DFT results

1. regular Si-Si bond with added H and Cl near the interface of SiO2 on Si(001) (model 2), distance from interface 1 into the Si: 1.9 Å: HSE06 (remark: one site in one model; shallow levels aren't counted) stable charge across the gap of Si 0.00 e